Simulation summary

r2SCAN+rVV10 predicts that S on O's site near the interface of amorphous HfO2 on monolayer MoS2 (6.0 Å into the amorphous HfO2 from interface 1, at a site bonded to 3 Hf) (remark: one site in one model; a metastable level in HSE06; the same calculation in HSE06 missed its lab check) has an E(+2/+1) − Ev, 1L-MoS2 of 1.12 eV and an E(+1/0) − Ev, 1L-MoS2 of 0.18 eV.
HISS gives the H interstitial near the amorphous Al2O3/monolayer MoS2 interface (ML MoS2, d = 0.4 Å from interface 1, coordinated by 1 O for q = +1 and by 1 S for q = -1) (remark: one site in one model; one charge is only metastable; its depth differs with its charge; the same calculation in HSE06 missed its lab check) an E(+1/-1) − Ev, 1L-MoS2 of 2.97 eV.
HISS predicts that Mo_Si near the a-SiO2/monolayer MoS2 interface (6.9 Å deep in the a-SiO2 layer measured from interface 2, bonded to 4 O) (remark: one site in one model; the same calculation in HSE06 missed its lab check) has an E(+1/0) − Ev, 1L-MoS2 of 0.34 eV.